r²SCAN run on CuS2 in #136 finished: magnetization M = 0.0 μ_B/atom
r2SCAN+U run on CrO2 in #60 finished: magnetization M = 0.7 μ_B/atom [experiment: CrO2 (P42/mnm): saturation moment per atom 0.677 μB (0 K)]
r²SCAN run on Ca3EuN2H2 in Pm finished: magnetization M = 0.9 μ_B/atom
r2SCAN+U run on CoO4V in #109 finished: magnetization M = 0.0 μ_B/atom